Simulation summary

With r2SCAN on r2SCAN+rVV10 geometries, we obtain for a C atom (in C6O5W; bonded to O and W; one of 4 alike) of reacted W(CO)6 (split into C6O5W (on Ga and N) and O (on Ga)) on bare GaN(10-10) surface (areal coverage of 1.01 per square nanometer) (remark: other products may be lower) a Q_Bader of C (ground state) of 0.91 e and a range of initial-state C 1s core-level shifts among like atoms (max − min) of 0.67 eV. With HSE06, we obtain for Ga on Mg's site next to Sc on Mg's site in MgO [Fm-3m] (charge -1, spin 1/2, about C2v symmetry, nucleus: O with 5 Mg at 2.07 to 2.12 Å and 1 Sc at 2.32 Å, 2.32 Å from the atom with the most spin, mean of 2 alike) a ¹⁷O isotropic hyperfine coupling constant of 1.10 MHz, an A_dip(¹⁷O) (A∥ = A_iso + 2A_dip) of -0.83 MHz, an oxygen-17 quadrupole coupling constant (QCC) of 0.36 MHz, a η_EFG of 0.04 and a Voronoi spin population of the atom of 0.010 electrons. With PBEsol on HSE06 geometries, we obtain for Ag on Zn's site next to Mg on Zn's site in wurtzite ZnO [P63mc] (charge +1, spin 1, about C1 symmetry, nucleus: O with 3 Zn at 2.02 to 2.03 Å and 1 Ag at 2.13 Å, 2.13 Å from the atom with the most spin, mean of 2 alike) a ¹⁷O isotropic hyperfine coupling constant of -14.7 MHz, an A_dip(¹⁷O) (A∥ = A_iso + 2A_dip) of -17.8 MHz, an oxygen-17 quadrupole coupling constant (QCC) of -3.56 MHz and a Voronoi spin population of the atom of 0.258 electrons. Calculations on Si2H6 adsorbed on Si-terminated CoSi2(111) precovered with 2.7 (Cp) per nm² (cell cross-section 1.49 nm^2) with r2SCAN+rVV10//rev-vdW-DF2 (remark: the same calculation in rev-vdW-DF2 missed its lab check on clean surfaces; the search may have missed a lower arrangement of the layer; the clean surface's cell may differ in width) yield a shift in adsorption energy vs. the clean surface (positive if weaker) of -0.03 eV. With r2SCAN, we obtain for an O atom (bonded to 2 Ga and 1 Zn; 3.01 Å from the defect) at interstitial H (charge -1; as H on metal; nearest metals Zn at 1.6 Å, Zn at 1.7 Å, Zn at 2.8 Å, Ga at 3.0 Å and Zn at 3.1 Å) in amorphous GaZnO_x (Ga/Zn = 2/1) (remark: not checked against measurements; a learned potential made the glass; usually not the lowest form at this charge; without the cell's charged background, about 0.2 eV higher per unit of positive charge; with the core hole its sign may differ) an O 1s binding energy shift in the initial-state approximation, relative to the O mean in the pristine film of -0.11 eV and a defect-induced initial-state shift in the O 1s binding energy of the same atom of -0.14 eV. Calculations on the reaction Al(Me-amd)Cl* → AlCl* + Me-amd* on Al-terminated NiAl(100) (Me-amd: N,N'-dimethylacetamidinate) with optB88-vdW//rev-vdW-DF2 (remark: this method puts whole depositions too far uphill) yield an energy change of the surface reaction, each species adsorbed on its own of -0.07 eV. Calculations on an O atom (neighbours Ga at 1.88 Å (which has 5 O), Ga at 1.92 Å (5 O), Ga at 1.92 Å (5 O)) in amorphous In-Ga oxide (In:Ga = 1:5) (defect-free, quenched sample 7, 1 eV broadening, energy scale calibrated to ZnO's measured peak) with r2SCAN with half a core hole (remark: not checked against measurements; a learned potential made the glass) yield a peak absorption cross section at the oxygen K edge (1st peak out of 3) of 1.00 Mb, a X-ray absorption cross-section σ at the 2nd of 3 O K-edge peaks of 1.32 Mb and a σ_peak (O K-edge XAS, peak 3 of 3) of 0.64 Mb. With r2SCAN+rVV10//rev-vdW-DF2, we obtain for the surface reaction AlH(CH3)2_ad → Al(CH3)2_ad + H_ad on Al-terminated RuAl(100) in the presence of 22.3 coadsorbed Ru per nm² (cell cross-section 1.07 nm^2) (remark: the same calculation in rev-vdW-DF2 missed its lab check on clean surfaces' barriers; a bond is so stretched that an adsorbate may be little more than its pieces; the program warned about an electronic state; an adsorbed state may be short-lived; it may split as it lands; the layer has a lower arrangement that the search missed; the layer is metastable) an energy barrier for the surface reaction from the adsorbed initial state of 0.04 eV. With HSE06 ΔSCF on r2SCAN+rVV10 geometries, we obtain for a C atom (in C4H11O3Si; bonded to 3 H and C; one of 2 alike) of the adsorbed product of the step O-Si(OEt)3* + H2O → O-Si(OH)(OEt)2* + EtOH (earlier: Si(OEt)4 binds at O-H and loses OEt as EtOH) on OH-terminated m-HfO2(-111) (terminal OH: 2.3 nm⁻², bridging OH: 2.3 nm⁻²) (areal coverage of 0.76 per square nanometer) (remark: not checked against measurements; the product may have lower forms) a ΔBE(C 1s) relative to the C bonded to 3 H and C in gaseous tetraethyl orthosilicate of -0.72 eV. Calculations on a single Si vacancy in the near-interface region of Si3N4 on (001)-oriented Si (4-fold Si-coordinated site in Si, 9.3 Å away from interface 1, EF = EV(Si), μ from elemental Si) with HSE06 (remark: one site in one model; a nearby site is lower; a lower state of another sort isn't counted; not checked against measurements) yield a formation energy (q = 0) of 4.14 eV. With ωB97M-V/SMD//B3LYP-D4, we obtain for the oxidation of the Si–Si bond in the silicon cluster model SiF3-SiH2OH by HO2⁻ in aqueous solution (multistep oxidation in 1 M etchant with 3 extra explicit solvent waters) (remark: this method missed its lab check) a ΔE_elec of the reactant complex vs. separated reactants of -83.0 kJ mol⁻¹, a TS1 electronic energy relative to infinitely separated reactants (Si-O bond forming, 3 H transfers) of -64.1 kJ mol⁻¹, an electronic energy ΔE of the addition intermediate referenced to the free reactants of -129.4 kJ mol⁻¹, an electronic energy of the second transition state relative to the separated reactants (Si-O forms, Si-Si breaks, O-O breaks and 3 H transfers) of -92.8 kJ/mol and an E_elec(PC) rel. to isolated reactants of -727.9 kJ mol⁻¹. With LAK on r2SCAN geometries, we obtain for an O atom (bonded to 1 In and 3 Zn; 3.26 Å from the defect) at an O vacancy (charge 0; the missing O was bonded to 4 Zn; nearest metals Zn at 1.6 Å, Zn at 1.7 Å, Zn at 1.8 Å, Zn at 2.5 Å and In at 3.0 Å) in amorphous InZnO_x (In/Zn = 1/5) (remark: such values missed their lab check; a learned potential made the glass; it may ionize in a larger cell; the sign means little, as η is near 1) an oxygen-17 quadrupolar coupling C_Q of 2.03 MHz. With r2SCAN, we obtain for Re impurity in ScAl [No. 221] (chemical potentials bounded by the elemental phases or spontaneous vacancy formation, competing compounds not considered) (remark: this method missed its lab check; this route is in doubt) a Q (V_Sc mechanism, equilibrium, Sc-rich, from the most stable site) of 5.47 eV and an equilibrium activation energy for diffusion by the Sc vacancy mechanism, relative to its most stable site (Al-rich limit) of 2.52 eV. Calculations on La migration by the vacancy mechanism in ZrSi2 [Cmcm] (on Si's site, paired with a vacancy of Si, axes c < a < b) with optB86b-vdW on r2SCAN geometries (remark: not checked against measurements) yield a vacancy–solute binding energy, positive for attraction of 2.56 eV. With B3LYP-D4/C-PCM, we obtain for the first intermediate in the aqueous cleavage of the In-O bond of In(OH)2(H2O)-OSi(OH)3 (a cluster model of a silicate of In) by H2O2 (keeping its O-O bond) (3 further explicit waters, etchant at 1 mol/L, a path on which the metal first binds the new group; at this point: with the bond whole and a new group other than water on the metal) an In(central)–O(leaving) bond length of 2.136 Å. Calculations on the reaction C6H6* → cyclo[CCHCHCHCHCH]* + H* on Rh(100) with rev-vdW-DF2 yield a TS C···H distance (bond cleavage) of 1.70 Å, an imaginary frequency of the transition state (magnitude, rigid slab) of 777 1/cm, a Q_ads^TS (Bader, net) of -0.23 e and a zero-point energy correction to the forward activation energy of -0.19 eV. With HSE06 on r2SCAN+rVV10 geometries, we obtain for scandium substituted on the zirconium site at the 180° domain wall on (010) in ferroelectric Pca2_1 ZrO2 (locally Pbca wall with tetragonal-mode reversal but no polar-layer shift, moving with O going through the metal plane, one q = -1 defect per 54 Å² of wall, located at (0, 0, 0) in the non-polar parent cell) (remark: not checked against measurements) a total barrier to moving the same area of domain wall with no defect present of 0.768 eV. Calculations on an O vacancy near the interface of amorphous SiO2 on single-layer MoS2 (6.5 Å inside amorphous SiO2 from interface 2, site coordinated by 2 Si, Fermi level at the valence band maximum of single-layer MoS2, relative to O2 molecules) with HSE06+D3(BJ) (remark: one site in one model; a nearby site is lower; a lower state of another sort isn't counted; not converged with the cell's size; not checked against measurements) yield a formation energy (q = +1) of 7.55 eV. Calculations on polar orthorhombic (Pca21) Hf0.5Zr0.5O2 with K on 6.25% of the cation sites and compensating vacancies on 4.69% of the O sites (fully relaxed, single Hf15Zr15K2O61 SQS) with PBEsol (remark: not checked against measurements; a more distorted form of the stress-free polar phase is lower) yield a bulk modulus (Voigt–Reuss–Hill average) of 185 GPa and a GH of 90 GPa. With r2SCAN, we obtain for S_i migration in TiAlN2 [No. 141] (kick-out ground state (S substituting for N, the N ejected), highest-energy transition state of the three-dimensional diffusion network, 2 N, 1 Al and 1 Ti neighbours of S, Al atoms pushed off their sites) a S Bader charge of -0.21 e and a sulfur atomic volume V from Bader partitioning of 11.4 Å3. Calculations on a V_O–2H complex near the Al2O3/Ge(001) interface (0.4 Å inside the amorphous Al2O3 layer from interface 1, the top (001) Ge face) with HSE06 (remark: one site in one model; this method missed its lab check) yield a 73Ge isotropic hyperfine interaction at the main spin-bearing atom, charge state -1 of -384.1 MHz. With LDA, we obtain for a perovskite (SrZrO3)_8 cell with 1 O missing and Sc occupying 2 of the Zr positions (min-energy config. found, stress = 0, SG Pm, axes apc ≤ bpc ≤ cpc) (remark: the same calculation in PBEsol on the r2SCAN+rVV10 structure missed its lab check) an electronic contribution to the permittivity along a of 4.52, a clamped-ion permittivity along the b axis of 4.56 and an ε∞ along c of 4.57. Calculations on a bilayer of GaSe-type Ga2SSe (Se-Ga-Ga-S from the bottom) on GaSe-type Ga2SSe (S-Ga-Ga-Se from the bottom) midway between AbbA BccB and AbbA CaaC stacking (sites lettered from the bottom, anions in capitals) with LDA (remark: not checked against measurements) yield a ΔE_stack w.r.t. AbbA BccB of 12.63 meV per unit cell and an interlayer separation measured between the facing planes of atoms of 3.270 Å. With r2SCAN, we obtain for an In atom (bonded to 5 O; 3.51 Å from the defect) at interstitial H (charge -1; as H on metal; nearest metals In at 1.9 Å, In at 2.1 Å, In at 2.9 Å, In at 3.3 Å and In at 3.4 Å) in In2O3 in the amorphous state (remark: such values missed their lab check, which had only other elements; a learned potential made the glass; usually not the lowest form at this charge; the sign means little, as η is near 1) a ¹¹⁵In NQCC (C_Q) of 142 MHz and a quadrupolar asymmetry of 0.98. Calculations on the reaction H2* + Cl* → HCl* + H* on Ni/Si-terminated NiSi(010) (axes b < a < c) with harmonic transition-state theory on optB88-vdW//rev-vdW-DF2 (remark: the same calculation in rev-vdW-DF2 missed its lab check on barriers) yield a log10 of the forward rate constant in site⁻¹ s⁻¹ at 200 °C and unit coverages of 3.5, a log10 of the forward rate constant in site⁻¹ s⁻¹ at 300 °C and unit coverages of 5.0, a log10 of the forward rate constant in site⁻¹ s⁻¹ at 400 °C and unit coverages of 6.0 and a log10(k_rev/s⁻¹) at 300 °C, per site at unit coverages of 10.3. Calculations on the O interstitial near the Al2O3/4H-SiC(0001) interface (0.4 Å into the amorphous Al2O3 from interface 2, the C face, (000-1), of 4H-SiC against Al2O3, bonded to 3 Si at charge +2, bonded to 2 Al + 1 C at charge -2) with TASK (remark: one site in one model; includes a wider rearrangement of the stack; the defect moves or rebonds away from this site; its depth differs with its charge; the same calculation in HSE06 missed its lab check) yield an effective U for charge state +1 of -0.65 eV. Calculations on one N atom on suspended single-layer hexagonal BN containing a one-ring (six-atom) vacancy with 6 edge atoms each passivated by a single H with r2SCAN+rVV10 (remark: r2SCAN+rVV10 missed the one such barrier measured; the atom probably desorbs more easily than it passes; assumes that the spin changes freely; changing places with one of the sheet's atoms may be far easier; a lower state that displaces an atom of the sheet isn't counted) yield an activation energy for passage through the sheet from the lowest-energy site of 1.28 eV. With ωB97M-V//ωB97X-D3(BJ), we obtain for the gas-phase dissociative electron attachment e⁻ + NbO(OH)(OiPr)2 → NbO(OiPr)2⁻ + OH (remark: not checked against measurements) a reaction threshold energy from thermochemistry at 0 K of 4.17 eV. With r2SCAN ΔSCF, we obtain for an O atom (neighbours Ga at 1.85 Å (which has 4 O), In at 2.14 Å (5 O), In at 2.18 Å (5 O); 2.61 Å from the defect) at an O vacancy (charge 0; the missing O was bonded to 3 In and 1 Ga; nearest metals In at 1.5 Å, In at 2.4 Å, Ga at 2.5 Å, In at 2.6 Å and In at 2.8 Å) in amorphous InGaO_x (In/Ga = 3/1) (remark: not checked against measurements; a learned potential made the glass; it may ionize in a larger cell; includes a lasting rearrangement of the glass) an O 1s XPS binding energy shift vs. the mean over O atoms in the defect-free film of 0.10 eV. Calculations on an H atom (neighbours Zn at 1.63 Å (which has 3 O), Zn at 1.90 Å (3 O); nearest O at 2.60 and 2.67 Å) at an O vacancy holding one H (charge -1; as H on metal; the missing O was bonded to 1 Ga and 3 Zn; nearest metals Zn at 1.8 Å, Zn at 1.9 Å, Ga at 2.3 Å, Zn at 2.4 Å and Zn at 3.3 Å) in amorphous GaZnO_x (Ga/Zn = 1/2) with r2SCAN (remark: such values missed their lab check, which had only other elements; a learned potential made the glass; metals trap two of the electrons, and in HSE06 such forms are almost never as stable as charge +1; includes a lasting rearrangement of the glass) yield a ²H quadrupole coupling C_Q (eQV_zz/h) of 0.061 MHz and a quadrupolar asymmetry of 0.24. Calculations on a free-standing (-201) film of 4 cation layers cut from θ (C2/m) Al2O3 (indexed on a 11.8 × 2.9 × 5.6 Å cell, bare) with HSE06 on r2SCAN+rVV10 geometries (remark: this method missed its lab check; the k-mesh can miss a band edge) yield an ionization energy from the bulk VBM averaged over both surfaces of 8.68 eV. With PBEsol on r2SCAN geometries, we obtain for Sb substituting for Ta in amorphous Ta4N (mean across local environments, one per site) (remark: not checked against measurements; a learned potential made the glass; other atoms move most in some hops; some hops differ from the host atom's; only 2 sites gave a value; sites were chosen for an easy hop of the host's atom) a difference in vacancy-mediated diffusion activation energy from Ta self-diffusion, taken as barrier difference less vacancy binding energy of 0.15 eV.